First-principles data

Al$_{3}$GdPd$_{2}$ (space group P6/mmm); DFT (PBE); theoretical VBM–CBM gap: 0.00 eV
BeCl$_{4}$Li$_{2}$ (space group I$\bar{4}$2m); DFT (PBE); density: 1.74 g/cm3; E$_{hull}$ (compound itself excluded from the hull): -2 meV per atom; energy of cohesion: 3.52 eV atom⁻¹